Simulation summary

- hydrogenated a-SiCN containing 39 atom % H (Si36N22C28H54 supercell), reaction Si-H + H2 → Si-H + H2 of one molecule with one Si-H bond, attack at Si bearing 1 H and 3 N, leaving H attached to 1 Si, at one 1.46 Å bond selected for a low-energy product: r2SCAN+rVV10 (remark: the glass is a bond-switching model) zero-point contribution to the precursor-state energy (referenced to the gas-phase molecule and pristine glass) 0.07 eV
- borophosphosilicate glass with three B and two P to 14 Si (modelled as Si28B6P4O75), reaction P=O + NH3 → P(NH2)-OH of one molecule with one P=O bond, at one 1.45 Å bond picked as typical, with the attacked P bonded to O at 1.45, O at 1.56, O at 1.56 and O at 1.58 Å, and the double bond's O to 1 P: r2SCAN+rVV10 (remark: the glass is a bond-switching model; other bonds change too) zero-point contribution to the precursor-state energy (referenced to the gas-phase molecule and pristine glass) 0.19 eV
- amorphous SiO2 of low density, reaction Si-O + H2O → Si-OH + H-O of one molecule with one Si-O bond, at one 1.63 Å bond picked for a low transition state, with the attacked Si bonded to 4 O, and the leaving O to 2 Si at an angle of 125° to the bond: r2SCAN+rVV10 (remark: the glass is a bond-switching model) zero-point contribution to the precursor-state energy (referenced to the gas-phase molecule and pristine glass) 0.11 eV, ZPE correction to the barrier measured from the separated reactants (free gas and empty glass) -0.01 eV, zero-point energy correction to the reaction energy (relative to the free gas and the empty glass) 0.11 eV
- low-k organosilicate glass (SiCOH) with a 2:3 CH3:Si ratio (Si27C18O45H54 supercell), reaction Si-CH3 + H2O → Si-OH + CH4 of one molecule with one Si-CH3 bond, for one representative 1.84 Å Si–C bond, attacked Si coordinated by 3 O and 1 C, leaving C by 3 H and 1 Si, at 109°, 110° and 113° to the breaking bond: r2SCAN+rVV10 (remark: the glass is a bond-switching model) zero-point contribution to the precursor-state energy (referenced to the gas-phase molecule and pristine glass) 0.09 eV, ZPE correction to the barrier measured from the separated reactants (free gas and empty glass) -0.03 eV, ΔE_ZPE for the reaction of the free gas with the empty glass, with the by-product removed to the gas phase 0.02 eV